According to r²SCAN, a randomly mixed alloy of Nb₀.₅Zr₀.₅C (Fm-3m, #225) has an energy of mixing of -8.2 meV/atom, an enthalpic interaction parameter of -0.065 eV per shared site, a mass density of 7.14 g cm⁻³ and a volume in excess of the Vegard's law prediction of -0.4 %.
According to r2SCAN with HSE06 band edges, an Al-on-Hf substitution in Ca3 Hf1 N6 Zr2 (C2/m, #12) (in the growth limit that most favours this defect) has a defect formation energy E^f for a mid-gap Fermi level of 2.42 eV.
At the r²SCAN level, a randomly mixed alloy of Mg₀.₄₉₂Ca₀.₅₀₈S (Fm-3m, #225) shows an energy of mixing of 42.8 meV/atom, an enthalpic interaction parameter of 0.343 eV per shared site, a mass density of 2.62 g cm⁻³ and a volume in excess of the Vegard's law prediction of 0.7 %.
According to r²SCAN, the (120) surface of B4 Ga1 Na3 O9 (P2₁/m, #11) (O-terminated, with O, Na and B beneath) has a calculated forbidden gap width at the crystal surface of 3.06 eV.
According to r2SCAN with HSE06 band edges, Bi vacancy in BiSnSbO6 (P312) (in the growth that favours it most) has an E_form at the VBM (q = +1) of 6.46 eV, an E_form at the VBM (q = -2) of 7.33 eV and an E_form at the VBM (q = -3) of 8.09 eV.
According to r²SCAN, a neutral Se monovacancy in stannite copper cadmium germanium selenide (in the selenium-rich limit) has an energy of formation with atoms fixed at their unrelaxed positions of 3.09 eV and a net moment change of 0.0 Bohr magnetons.
According to r2SCAN with HSE06 band edges, a Ge self-interstitial in ilmenite-type zinc metagermanate (remark: further charges may be stable) has a transition level ε(+4/+2) measured from the VBM of 3.08 eV, a transition level ε(+4/+2) measured down from the CBM of 1.34 eV, a transition level ε(+2/0) measured from the VBM of 4.31 eV and a transition level ε(+2/0) measured down from the CBM of 0.11 eV.
According to r2SCAN+rVV10, the (100) surface of As4 Ba5 (Cmce, #64) (As-terminated, with 2 Ba beneath) has an outward relaxation of surface As atoms relative to the slab center of -0.17 Å.
At the r2SCAN with HSE06 band edges level, an O monovacancy in tellurium dioxide (Fdd2, #43) (remark: further charges may be stable) shows a transition level ε(+2/+1) measured from the VBM of 1.83 eV, a transition level ε(+2/+1) measured down from the CBM of 2.57 eV, a transition level ε(+1/0) measured from the VBM of 1.87 eV and a transition level ε(+1/0) measured down from the CBM of 2.53 eV.
According to r2SCAN+rVV10 with HSE06 band edges, F on Se's site in CsTeSe3 (P21/c) (site 4e at 0.12 0.6 0.47) (remark: further charges may be stable) has a zero-phonon line for electron capture in charge state 0 of 0.75 eV, a dFC (electron capture, initial charge state 0) of 0.13 eV, a peak emission energy Eem for electron capture at charge 0 (if radiative) of 0.62 eV and a full width at half maximum of the emission band at 300 K for electron capture at charge 0 of 0.19 eV.
According to r²SCAN, the (010) surface of Y5ZrN6 (C2/m) (ending in Y2N2 over YZrN2) has a surface energy per unit area of 2.2 J/m².
At the HSE06 level, the (11-20) surface of Ag1 As1 Se2 (R-3m, #166) (Ag1 As1 Se2-terminated, with Ag1 As1 Se2 beneath, from the bulk band edges) shows an ionization energy of 4.8 eV.